First-principles data

Compound  Symmetry  System  Theory  Remark  D(E) averaged from about 0.4 eV below to about 0.4 eV above EF [states/eV per atom]
TiNb2TaC4  P2/m  neutral Ti vacancy, 32-atom cell  optB86b-vdW  -  0.295
ordered Sn0.2Ge0.8  Cm  As at the Sn position (As_Sn) (site 2 of 2), 1 in every 6 substituted  DFT (PBEsol)  -  0.136
TiTaNb2N4  P3m1  C at the N position (C_N) (next to 3 Ta and 3 Ti), biaxial ε∥ = +1.5% on (0001), 25% C  DFT (PBE)  -  0.336
HfZrAs3Se  Cmm2  P at the As position (P_As) (5-fold site), ε_biaxial = +3%, strain plane (110) in the ordered-cell basis, doping level 1/12  DFT (PBE)  -  0.222
CaCdZn4Ge2  R-3m  neutral vacancy on the Ge sublattice (V_Ge), 32-atom simulation cell  r2SCAN+SOC  -  0.304
ZrTa5C6  P-3m1  B at the C position (B_C) (site 3 of 3), 4.17% B-doped  DFT (PBEsol)  -  0.307
Nb4C3N2  C2/m  -  DFT (r2SCAN)  -  0.203
SnSi4C3Ge2  P3m1  -  vdW-DF-C09  -  0.159
SnSi2CGe2  P1  Al at the Sn position (Al_Sn) (next to 2 C and 2 Ge), 1 in every 6 substituted  DFT (PBEsol)  -  0.173
HfRh3  Pm-3m  neutral Hf on the Rh site (Hf_Rh), 32-atom simulation cell  DFT (r2SCAN)  -  0.769
TiNi3-type ThPd3  P63/mmc  neutral vacancy on the Pd sublattice (V_Pd) (site 1 of 2), 32-atom simulation cell  r2SCAN+SOC  -  0.248
LaRhIn5  P4/mmm  Cd at the In position (Cd_In) (12-fold site), 1 in every 20 substituted  DFT (PBEsol)  -  0.351
HgGeO3  R32  -  DFT (PBE)  -  0.050
WMo2  P-3m1  Zr substituting for W, 16.7% Zr  BLYP  -  0.565
Ta2W2Ge3Si5  Pm  -  AM05  -  0.258
ordered Mg0.8Cd0.2Ag  P4/mmm  In at the Mg position (In_Mg) (site 1 of 2), 25% In-doped  DFT (PBEsol)  -  0.260
Zr3WRu2Si3  Amm2  Hf at the Zr position (Hf_Zr) (site 1 of 2), 16.7% Hf-doped  DFT (r2SCAN)  -  0.340
Hf2PdAl3  R-3m  -  WC  -  0.797
rock-salt tantalum(IV) carbide  -  -  DFT (PBE)  -  0.308
LuPd3  Pm-3m  Ti at the Lu position (Ti_Lu), 12.5% Ti-doped  DFT (PBEsol)  doubtful  0.447
WHfS2Te2  P-6m2  -  DFT (LDA)  -  0.474
Mo3B2  P4/mbm  -  r2SCAN+D3(BJ)  -  0.479
Ti3WSi8  C2  neutral vacancy on the Ti sublattice (V_Ti) (site 2 of 2), 36-atom simulation cell  DFT (r2SCAN)  -  0.315
rock-salt yttrium monoselenide  Fm-3m  -  DFT (LDA)  -  0.460